## AgBa2Cu (space group R3m, no. 160), ε_biax = -3% in the (11-20) plane
HSE results
atomic volume: 38.6 Å³/atom